| Compound | System | Theory | Result |
|---|---|---|---|
| gaseous mmp | name: 1-methoxy-2-methyl-2-propoxyl radical | ωB97X-D3(BJ) | lowest spin population on any one CH3 group from Hirshfeld analysis 0.00; max. Hirshfeld spin population per CH3 group 0.07; minimum Hirshfeld spin population on any O atom 0.02; highest O Hirshfeld spin population 0.78; spin population (Hirshfeld) of the CH2 moiety 0.06; Hirshfeld-integrated spin density on the C atom without attached H 0.04 |
| gaseous SiMe2(OSiMe3)2⁺ | doublet, cation of: octamethyltrisiloxane | ωB97X-D3(BJ) | lowest spin population on any one CH3 group from Hirshfeld analysis 0.00; max. Hirshfeld spin population per CH3 group 0.67; minimum Hirshfeld spin population on any Si atom 0.00; highest Si Hirshfeld spin population 0.14; minimum Hirshfeld spin population on any O atom 0.00; highest O Hirshfeld spin population 0.07 |